Computed values

crystal, space group, functional, remark, heat of formation [eV/atom]
CuCaOSe, "Pmmm, No. 47", PBEsol, -, -1.05
orthorhombic TiNiSi, Pnma, MACE-MPA-0 (machine-learned potential), -, -0.85
AgBiO2, C2/m, SevenNet-0 (machine-learned potential), -, -0.83
Mo2WNb2, "R-3m, No. 166", LDA, doubtful: it includes the strain energy of another functional's geometry, -0.07
ZnMgSiO4, "I212121, No. 24", PBE, doubtful: it includes the strain energy of another functional's geometry, -2.36
Ga4As3P, "P-43m, No. 215", PET-OMat-S+D3(BJ) (machine-learned potential), -, -0.31
TiReS3Se, P3m1, PBE+D3(BJ), -, -0.77
CdCrSTe, "P3m1, No. 156", SevenNet-l3i5 (machine-learned potential), doubtful: it relaxed to a cell whose proportions differ from the given one's by over 8%, -0.29